Calculated properties

Formula  Symmetry  Method  Formation energy [eV per atom]  observed
C4 Hf1 Nb3  C2/m, no. 12  r²SCAN  -0.8  -
perovskite PrScO<sub>3</sub>  -  r2SCAN+rVV10  -3.9  -
Ca1 Hf1 N2  R-3m, no. 166  r²SCAN  -1.8  -
B2 Co9 Ge4  I-42m, no. 121  r²SCAN  -0.1  -
S1 Sb2 Se2  R-3m, no. 166  rev-vdW-DF2  -0.3  -
scheelite-type RbReO<sub>4</sub>  -  r²SCAN  -2.0  formation enthalpy -256.9 kcal/mol (298 K)
ZnNi4O5  C2/m  r²SCAN  -1.2  -
SrZrN2  R-3m  r²SCAN  -1.6  -